formula  case  method  remark  smallest-magnitude principal value of the ¹¹⁵In hyperfine tensor [MHz]  principal ¹¹⁵In hyperfine coupling constant of intermediate magnitude [MHz]  largest-magnitude principal value of the ¹¹⁵In hyperfine tensor [MHz]
bixbyite indium sesquioxide  complex of a substitutional Ga impurity at the In site and a substitutional Ga impurity at the In site, charge +1, spin 1/2, on the In site with 6 O at a mean 2.18 Å and the In site with 6 O at a mean 2.19 Å, about C1 symmetry, nucleus: In with 6 O at 2.09 to 2.32 Å, 4.85 Å from the atom with the most spin  hybrid DFT (HSE06)  the isotropic part lacks core polarization  -25.6  -29.0  -29.5